Computed values

At the r²SCAN+rVV10 level, melt-quenched amorphous As₂₅Ge₄₀S₃₅ (remark: a learned potential made the glass; this method failed its lab check; its conductivities tend to be low) shows a thermal conductivity at 600 K from Allen-Feldman theory of 0.248 W m⁻¹ K⁻¹.
According to r²SCAN+rVV10, melt-quenched amorphous Si₀.₆₉La₀.₂₁Al₀.₁O₁.₈₄₅ (remark: a learned potential made the glass; this method failed its lab check; its conductivities tend to be low) has a thermal conductivity at 100 K from Allen-Feldman theory of 0.379 W m⁻¹ K⁻¹, a thermal conductivity at 150 K from Allen-Feldman theory of 0.513 W m⁻¹ K⁻¹, a thermal conductivity at 200 K from Allen-Feldman theory of 0.609 W m⁻¹ K⁻¹, a thermal conductivity at 250 K from Allen-Feldman theory of 0.678 W m⁻¹ K⁻¹, a thermal conductivity at 400 K from Allen-Feldman theory of 0.804 W m⁻¹ K⁻¹ and a thermal conductivity at 500 K from Allen-Feldman theory of 0.851 W m⁻¹ K⁻¹.
According to r²SCAN+rVV10, melt-quenched amorphous Ge₄₃Se₃₇Si₂₀ (remark: a learned potential made the glass; this method failed its lab check; its conductivities tend to be low) has a thermal conductivity at 600 K from Allen-Feldman theory of 0.231 W m⁻¹ K⁻¹.
At the r²SCAN+rVV10 level, melt-quenched amorphous Ge₃₅S₆₅ (remark: a learned potential made the glass; this method failed its lab check; its conductivities tend to be low) shows a thermal conductivity at 100 K from Allen-Feldman theory of 0.180 W m⁻¹ K⁻¹, a thermal conductivity at 150 K from Allen-Feldman theory of 0.204 W m⁻¹ K⁻¹, a thermal conductivity at 200 K from Allen-Feldman theory of 0.218 W m⁻¹ K⁻¹, a thermal conductivity at 250 K from Allen-Feldman theory of 0.227 W m⁻¹ K⁻¹, a thermal conductivity at 400 K from Allen-Feldman theory of 0.238 W m⁻¹ K⁻¹ and a thermal conductivity at 500 K from Allen-Feldman theory of 0.241 W m⁻¹ K⁻¹.
According to r²SCAN+rVV10, melt-quenched amorphous Si₀.₇₃Ge₀.₂₇O₂ (remark: a learned potential made the glass; the cells have voids; this method failed its lab check; its conductivities tend to be low) has a thermal conductivity at 600 K from Allen-Feldman theory of 0.909 W m⁻¹ K⁻¹.
At the r²SCAN+rVV10 level, amorphous Zn66Ga34 oxide (remark: a learned potential made the glass; this method failed its lab check; its conductivities tend to be low) shows a thermal conductivity at 100 K from Allen-Feldman theory of 0.463 W m⁻¹ K⁻¹, a thermal conductivity at 150 K from Allen-Feldman theory of 0.588 W m⁻¹ K⁻¹, a thermal conductivity at 200 K from Allen-Feldman theory of 0.669 W m⁻¹ K⁻¹, a thermal conductivity at 250 K from Allen-Feldman theory of 0.724 W m⁻¹ K⁻¹, a thermal conductivity at 400 K from Allen-Feldman theory of 0.807 W m⁻¹ K⁻¹ and a thermal conductivity at 500 K from Allen-Feldman theory of 0.832 W m⁻¹ K⁻¹.
According to r²SCAN+rVV10, melt-quenched amorphous Ta₀.₇₁Zr₀.₂₉O₂.₃₅₅ (remark: a learned potential made the glass; this method failed its lab check; its conductivities tend to be low) has a thermal conductivity at 100 K from Allen-Feldman theory of 0.382 W m⁻¹ K⁻¹, a thermal conductivity at 150 K from Allen-Feldman theory of 0.519 W m⁻¹ K⁻¹, a thermal conductivity at 200 K from Allen-Feldman theory of 0.619 W m⁻¹ K⁻¹, a thermal conductivity at 250 K from Allen-Feldman theory of 0.692 W m⁻¹ K⁻¹, a thermal conductivity at 400 K from Allen-Feldman theory of 0.816 W m⁻¹ K⁻¹ and a thermal conductivity at 500 K from Allen-Feldman theory of 0.856 W m⁻¹ K⁻¹.
According to r²SCAN+rVV10, amorphous Si15As5Te50S30 (remark: a learned potential made the glass; the alloy has partly unmixed; this method failed its lab check; its conductivities tend to be low) has a thermal conductivity at 100 K from Allen-Feldman theory of 0.119 W m⁻¹ K⁻¹, a thermal conductivity at 150 K from Allen-Feldman theory of 0.127 W m⁻¹ K⁻¹, a thermal conductivity at 200 K from Allen-Feldman theory of 0.130 W m⁻¹ K⁻¹, a thermal conductivity at 250 K from Allen-Feldman theory of 0.133 W m⁻¹ K⁻¹, a thermal conductivity at 400 K from Allen-Feldman theory of 0.136 W m⁻¹ K⁻¹ and a thermal conductivity at 500 K from Allen-Feldman theory of 0.137 W m⁻¹ K⁻¹.
At the r²SCAN+rVV10 level, melt-quenched amorphous ZrMgSrOxNy (Zr:Mg:Sr = 80:12:8, O:N = 94:6) (remark: a learned potential made the glass; this method failed its lab check; its conductivities tend to be low) shows a thermal conductivity at 100 K from Allen-Feldman theory of 0.480 W m⁻¹ K⁻¹, a thermal conductivity at 150 K from Allen-Feldman theory of 0.683 W m⁻¹ K⁻¹, a thermal conductivity at 200 K from Allen-Feldman theory of 0.826 W m⁻¹ K⁻¹, a thermal conductivity at 250 K from Allen-Feldman theory of 0.925 W m⁻¹ K⁻¹, a thermal conductivity at 400 K from Allen-Feldman theory of 1.08 W m⁻¹ K⁻¹ and a thermal conductivity at 500 K from Allen-Feldman theory of 1.12 W m⁻¹ K⁻¹.
According to r²SCAN+rVV10, melt-quenched amorphous Zr₀.₅₅Ta₀.₂₁Al₀.₁₇Lu₀.₀₇O₁.₉₈₅ (remark: a learned potential made the glass; this method failed its lab check; its conductivities tend to be low) has a thermal conductivity at 600 K from Allen-Feldman theory of 1.09 W m⁻¹ K⁻¹.
At the r²SCAN+rVV10 level, amorphous Ti83Pb17 oxide (remark: a learned potential made the glass; this method failed its lab check; its conductivities tend to be low) shows a thermal conductivity at 100 K from Allen-Feldman theory of 0.433 W m⁻¹ K⁻¹, a thermal conductivity at 150 K from Allen-Feldman theory of 0.638 W m⁻¹ K⁻¹, a thermal conductivity at 200 K from Allen-Feldman theory of 0.786 W m⁻¹ K⁻¹, a thermal conductivity at 250 K from Allen-Feldman theory of 0.891 W m⁻¹ K⁻¹, a thermal conductivity at 400 K from Allen-Feldman theory of 1.06 W m⁻¹ K⁻¹ and a thermal conductivity at 500 K from Allen-Feldman theory of 1.11 W m⁻¹ K⁻¹.
According to r²SCAN+rVV10, amorphous B69N31 at 2.935 g/cm³ (remark: a learned potential made the glass; this method failed its lab check; its conductivities tend to be low) has a thermal conductivity at 600 K from Allen-Feldman theory of 3.11 W m⁻¹ K⁻¹.